At the r2SCAN+rVV10 level, the clean Ru(0001) surface after uptake of 1.3 Cl atoms/nm² (0.76 nm² surface cell) (remark: from a provisional projection) shows a mean Cl-Ru ICOHP (added Cl bonded to 3 Ru, in an fcc hollow) of -1.84 eV and a mean Cl-Ru bond order ICOBI (added Cl bonded to 3 Ru, in an fcc hollow) of 0.27.